{"formula": "TaSi2(0 0 1) surface", "sg": "No. 139", "case": "8.2-Å-thick slab", "xc": "PBE", "mean distance to the nearest neighbour [Å]": 2.561, "distance between the film's outermost nuclei [Å]": 6.373, "shortest distance between two atoms [Å]": 2.546}
{"formula": "AgP2SbSe6", "sg": "C2", "case": "sheet, 2 layers", "xc": "r²SCAN+D3(BJ)", "mean distance to the nearest neighbour [Å]": 2.315, "height between the outermost atoms [Å]": 10.39, "mean spacing of the layers [Å]": 6.787}
{"formula": "HfTi", "sg": "Cm", "case": "(010) surface, 9.2 Å film", "xc": "PBEsol", "mean distance to the nearest neighbour [Å]": 2.833, "distance between the film's outermost nuclei [Å]": 7.543, "shortest distance between two atoms [Å]": 2.753}
{"formula": "CdI2-type MgCl2", "case": "atomically thin sheet, 2 monolayers", "xc": "rev-vdW-DF2", "mean distance to the nearest neighbour [Å]": 2.507, "height between the outermost atoms [Å]": 8.597, "mean spacing of the layers [Å]": 5.844}